DFT results

DFT-PBEsol run on BaLiSn (P63/mmc) finished: elastic constant C33 = 19.61 GPa, elastic constant C44 = 6.45 GPa, direction-averaged ω_p = 3.059 eV, bare in-plane plasma frequency ω_p,ab = 2.586 eV, intraband plasma frequency ω_p (E ∥ c) = 3.835 eV, ρ_0λ averaged over transport directions = 17.49 10⁻¹⁶ Ω m²
rVV10 run on WMo₂O₈ (#164) finished: elastic constant C33 = 26.44 GPa, elastic constant C44 = 13.04 GPa, polycrystalline Poisson's ratio ν (Hill average) = 0.362
DFT-PBEsol run on Zr₃VC₂N₂ (#187) finished: elastic constant C33 = 426.6 GPa, elastic constant C44 = 149.1 GPa, polycrystalline Poisson's ratio ν (Hill average) = 0.264, polycrystalline longitudinal sound velocity = 8.158 km/s, transverse sound velocity v_t of the polycrystalline aggregate = 4.622 km/s, Debye temperature from elastic wave velocities = 684.5 K
DFT-PBEsol run on In₂Ga₂AlAs₅ (#119) finished: elastic constant C33 = 94.89 GPa, elastic constant C44 = 43.95 GPa, polycrystalline Poisson's ratio ν (Hill average) = 0.271, Vickers hardness (empirical model) = 5.182 GPa, polycrystalline longitudinal sound velocity = 4.603 km/s, transverse sound velocity v_t of the polycrystalline aggregate = 2.578 km/s
DFT (r2SCAN) run on 4H-SiC, at 5 GPa finished: elastic constant C33 = 608.6 GPa, elastic constant C44 = 176.1 GPa, polycrystalline Poisson's ratio ν (Hill average) = 0.171, polycrystalline longitudinal sound velocity = 12.62 km/s, transverse sound velocity v_t of the polycrystalline aggregate = 7.951 km/s, Debye temperature from elastic wave velocities = 1205 K; vs measured: SiC (4H, P63mc) at ambient pressure: C44 = 163 GPa (300 K), Poisson's ratio = 0.14, longitudinal speed of sound = 13.5 km/s, Debye temperature = 1300 K (300 K); SiC (hexagonal (4H, 6H), P63mc) at ambient pressure: C33 = 565 GPa (single crystal, one value given for both 4H and 6H); SiC (phase not stated) at ambient pressure: transverse speed of sound = 7220 m/s (ceramic, sintered, high density plate, ultrasound)
hybrid DFT (HSE06) run on Cs₂ZnF₄ (#139) finished: elastic constant C33 = 39.96 GPa, elastic constant C44 = 9.39 GPa, polycrystalline Poisson's ratio ν (Hill average) = 0.294, polycrystalline longitudinal sound velocity = 3.102 km/s, transverse sound velocity v_t of the polycrystalline aggregate = 1.676 km/s, Debye temperature from elastic wave velocities = 207.3 K
DFT-PBEsol run on WMoVC3 (P-6) finished: elastic constant C33 = 871.3 GPa, elastic constant C44 = 231.9 GPa, polycrystalline Poisson's ratio ν (Hill average) = 0.240, polycrystalline longitudinal sound velocity = 7.948 km/s, transverse sound velocity v_t of the polycrystalline aggregate = 4.646 km/s, Debye temperature from elastic wave velocities = 716.1 K
rVV10 run on Sn₂NiF₆ (#147) finished: elastic constant C33 = 61.74 GPa, elastic constant C44 = 21.62 GPa, highest spin magnetic moment among all atomic sites = 1.675 μB, polycrystalline Poisson's ratio ν (Hill average) = 0.278, polycrystalline longitudinal sound velocity = 3.643 km/s, transverse sound velocity v_t of the polycrystalline aggregate = 2.019 km/s
hybrid DFT (HSE06) run on Ti₄RuCu (#123) finished: elastic constant C33 = 189.3 GPa, elastic constant C44 = 85.27 GPa, polycrystalline Poisson's ratio ν (Hill average) = 0.281, polycrystalline longitudinal sound velocity = 6.266 km/s, transverse sound velocity v_t of the polycrystalline aggregate = 3.458 km/s, Debye temperature from elastic wave velocities = 462.5 K
DFT-PBEsol run on Ti₃C₂N (#164) finished: elastic constant C33 = 549.5 GPa, elastic constant C44 = 217.8 GPa, polycrystalline Poisson's ratio ν (Hill average) = 0.199, polycrystalline longitudinal sound velocity = 10.37 km/s, transverse sound velocity v_t of the polycrystalline aggregate = 6.357 km/s, Debye temperature from elastic wave velocities = 979.8 K
DFT-PBEsol run on Mg₂InAl₃O₈ (#166) finished: elastic constant C33 = 358.0 GPa, elastic constant C44 = 73.74 GPa, polycrystalline Poisson's ratio ν (Hill average) = 0.285, polycrystalline longitudinal sound velocity = 8.202 km/s, transverse sound velocity v_t of the polycrystalline aggregate = 4.498 km/s, Debye temperature from elastic wave velocities = 685.4 K
DFT-PBEsol run on CaY₂Al₉ (#166) finished: elastic constant C33 = 144.8 GPa, elastic constant C44 = 25.28 GPa, polycrystalline Poisson's ratio ν (Hill average) = 0.296, polycrystalline longitudinal sound velocity = 6.096 km/s, transverse sound velocity v_t of the polycrystalline aggregate = 3.282 km/s, Debye temperature from elastic wave velocities = 405.0 K
DFT (r2SCAN) run on BaAl₂S₄ (#97) finished: elastic constant C33 = 110.3 GPa, elastic constant C44 = 21.82 GPa, polycrystalline Poisson's ratio ν (Hill average) = 0.251, polycrystalline longitudinal sound velocity = 4.702 km/s, transverse sound velocity v_t of the polycrystalline aggregate = 2.710 km/s, Debye temperature from elastic wave velocities = 303.7 K
DFT-PBEsol run on La₂Ni₂SiP (#187) finished: elastic constant C33 = 153.6 GPa, elastic constant C44 = 48.37 GPa, direction-averaged ω_p = 2.905 eV, bare in-plane plasma frequency ω_p,ab = 3.514 eV, ρ_0λ averaged over transport directions = 24.79 10⁻¹⁶ Ω m², resistivity–mean free path product in the basal plane = 17.32 10⁻¹⁶ Ω m²
vdW-DF3-opt1 run on LaSc₂In₃ (#123) finished: elastic constant C33 = 90.41 GPa, elastic constant C44 = 54.25 GPa, polycrystalline Poisson's ratio ν (Hill average) = 0.324
DFT-PBEsol run on Rb₂AuI (#160) finished: elastic constant C33 = 19.14 GPa, elastic constant C44 = 8.21 GPa, polycrystalline Poisson's ratio ν (Hill average) = 0.309, polycrystalline longitudinal sound velocity = 1.943 km/s, transverse sound velocity v_t of the polycrystalline aggregate = 1.021 km/s, Debye temperature from elastic wave velocities = 95.85 K
DFT-PBEsol run on Mg₂Zn₅S₅Te₂ (#160) finished: elastic constant C33 = 108.8 GPa, elastic constant C44 = 20.61 GPa, polycrystalline Poisson's ratio ν (Hill average) = 0.322, polycrystalline longitudinal sound velocity = 4.763 km/s, transverse sound velocity v_t of the polycrystalline aggregate = 2.441 km/s, Debye temperature from elastic wave velocities = 288.0 K
HSE03 run on SrMgPdGe₂ (#119) finished: elastic constant C33 = 139.0 GPa, elastic constant C44 = 50.04 GPa, polycrystalline Poisson's ratio ν (Hill average) = 0.240, polycrystalline longitudinal sound velocity = 4.698 km/s, transverse sound velocity v_t of the polycrystalline aggregate = 2.749 km/s, Debye temperature from elastic wave velocities = 329.5 K
hybrid DFT (HSE06) run on CaRhN (P42/mmc) finished: elastic constant C33 = 89.47 GPa, elastic constant C44 = 38.62 GPa, polycrystalline Poisson's ratio ν (Hill average) = 0.283, polycrystalline longitudinal sound velocity = 5.889 km/s, transverse sound velocity v_t of the polycrystalline aggregate = 3.239 km/s, Debye temperature from elastic wave velocities = 424.1 K
DFT-PBEsol run on IrPt3 (P4/mmm) finished: elastic constant C33 = 403.9 GPa, elastic constant C44 = 118.0 GPa, polycrystalline Poisson's ratio ν (Hill average) = 0.359, polycrystalline longitudinal sound velocity = 4.489 km/s, transverse sound velocity v_t of the polycrystalline aggregate = 2.108 km/s, Debye temperature from elastic wave velocities = 287.8 K
hybrid DFT (HSE06) run on Co₂Ga₃ (#164) finished: elastic constant C33 = 334.2 GPa, elastic constant C44 = 56.72 GPa, polycrystalline Poisson's ratio ν (Hill average) = 0.306, polycrystalline longitudinal sound velocity = 5.564 km/s, transverse sound velocity v_t of the polycrystalline aggregate = 2.940 km/s, Debye temperature from elastic wave velocities = 413.0 K
DFT-PBEsol run on AgCuAl₂O₄ (#187) finished: elastic constant C33 = 535.3 GPa, elastic constant C44 = 26.42 GPa, polycrystalline Poisson's ratio ν (Hill average) = 0.322
DFT-PBEsol run on CaBe₂As₂ (#164) finished: elastic constant C33 = 147.2 GPa, elastic constant C44 = 36.23 GPa, polycrystalline Poisson's ratio ν (Hill average) = 0.233, polycrystalline longitudinal sound velocity = 5.921 km/s, transverse sound velocity v_t of the polycrystalline aggregate = 3.493 km/s, Debye temperature from elastic wave velocities = 445.5 K
DFT-PBEsol run on Rb₂Na₂STe (#99) finished: elastic constant C33 = 32.00 GPa, elastic constant C44 = 9.50 GPa, polycrystalline Poisson's ratio ν (Hill average) = 0.273, polycrystalline longitudinal sound velocity = 3.235 km/s, transverse sound velocity v_t of the polycrystalline aggregate = 1.807 km/s, Debye temperature from elastic wave velocities = 189.1 K